First-principles data

1. hydroxylated wz-ZnO(0001) with 5.6 bridging OH per nm², reaction O-H* + O-GaEt2* → (O)2GaEt* + C2H6 (later ligand exchange; following O-H* + GaEt3 → O-GaEt2* + C2H6; the grafted Ga is bonded to one O and one OH of the surface), 1.08 nm² surface cell: r2SCAN+rVV10 (remark: may be largely strain; the polar slab has an unscreened field) ZPE contribution to the reaction energy, taken to the separated products -0.02 eV
2. HNMe2 adsorbed on GaN(0001), with OH on three in four of the top Ga atoms and H2O on the rest, 0.95 intact molecules per nm²: rev-vdW-DF2//r2SCAN+rVV10 (remark: not checked against measurements; the slab has an unscreened polarization field; the surface is metastable, as it has a lower form; at best metastable, as a reacted form is lower in r2SCAN+rVV10) adsorption energy (negative if bound) -0.71 eV
3. aniline adsorbed on fluorinated α-Al2O3(0001), with 15.3 bridging F per nm², 0.73 intact molecules per nm²: ωB97M-V//r2SCAN+rVV10 (remark: not checked against measurements) adsorption energy (negative if bound) -0.55 eV
4. CHNC* fragmentation step giving CH* + CN* on an Ru(0001) slab: r2SCAN+rVV10//rev-vdW-DF2 (remark: the same calculation in rev-vdW-DF2 missed its lab check) reaction barrier measured from the adsorbed reactant 0.51 eV